First-principles data

rhombohedral Mn3TeO6 (manganese orthotellurate) [No. 148] was studied in TASK, where its total magnetic moment per atom equals 1.5 μB per atom.
Within PBEsol, trigonal MgPb2Zn3Te6 [No. 156] (at the lattice parameters of MgHg2Zn3Te6) (remark: doubtful: the gap is so narrow that the bands may be inverted) is found to have an effective mass of electrons of 0.18 m0.
Mg3Se2Te [P3m1] was studied in LDA, where its atomic volume equals 28 Å3/atom.
A 2D sheet of SnSe (tin selenide) (both in-plane lattice constants changed by +6%) was studied in PBEsol, where its IP equals 5.0 eV.
Within GLLB-SC, triclinic C12H14Cl4N4O2Pt [No. 2] (at 6 GPa) (remark: doubtful) is found to have a harmonic average of the effective mass of holes over crystal directions of 4.602 m0.
Within HSE06, W3Co2Al3 [P-62m] (on the lattice of Ti3Co2Al3) is found to have a density of electronic states g(E) within roughly 0.2 eV on either side of the Fermi level of 0.576 states/eV per atom.
Ag3PSe4 [Pmn21] (+1.6% biaxial strain in the (100) plane) was studied in r²SCAN, where its atomic volume equals 25 Å3/atom.
Within r2SCAN+D3(BJ), GeF4 [C2/c] (remark: doubtful) is found to have a cell length a of 8.943 Å, a lattice parameter b of 4.270 Å and a lattice parameter c of 8.189 Å.
Within HSE06, PMCA CZTS is found to have a calculated direct band gap of 1.096 eV.
tetragonal CrPt2Ag [No. 123] was studied in BEEF-vdW, where its total magnetic moment per atom equals 0.0 μB per atom.
orthorhombic CeSi (cerium monosilicide) [No. 62] (+1.6% uniaxial deformation along [010], cell otherwise fixed) was studied in SevenNet-l3i5 (machine-learned potential), where its strain energy per atom equals 1.697 meV/atom and its uniaxial stress σ (positive in tension) equals 1.443 GPa.
rhombohedral InAlO3 [No. 161] was studied in optB88-vdW, where its effective mass of electrons equals 0.30 m0.